amorphous form of InGaZnO4, O atom (bonded to 1 In, 1 Ga and 1 Zn; 2.92 Å from the defect) at interstitial H (charge -1; as a hydroxyl; nearest metals Zn at 2.3 Å, Ga at 2.3 Å, Ga at 2.5 Å, Ga at 2.6 Å and Zn at 2.9 Å) by HSE06 on r2SCAN geometries (remark: such values missed their lab check; a learned potential made the glass; it may ionize in a larger cell; metals trap two of the electrons, and in HSE06 such forms are almost never as stable as charge +1) → quadrupole coupling C_Q of ¹⁷O 4.66 MHz